* the transition state of the gas-phase protolysis Hf(N(CH3)2)3Cp + N2H4 → Hf(N(CH3)2)3(NH2NH) + CpH, singlet path: ωB97X-D3(BJ) H···C separation in the nascent bond 1.32 angstrom, Mayer bond order of the forming H-C bond 0.58
* transition state of the gas-phase protolysis Ni(EtCp)2 + N2H4 → Ni(NH2NH)(EtCp) + EtCpH, triplet path; EtCpH: 1-ethylcyclopentadiene: ωB97X-D3(BJ) H···C separation in the nascent bond 1.22 angstrom, Mayer bond order of the forming H-C bond 0.68
* product complex of the gas-phase protolysis InCp + HCl → InCl + CpH, spin singlet: ωB97X-D3(BJ) d(H–C) for the bond formed by the reaction 1.11 angstrom, Mayer bond index of the H-C bond that the reaction creates 0.92
* AlH2(CH3) + H2 → AlH3 + CH4 TS (protolysis, gas phase), reaction path with 2S+1 = 1: ωB97X-D3(BJ) H···C separation in the nascent bond 1.48 angstrom, Mayer bond order of the forming H-C bond 0.30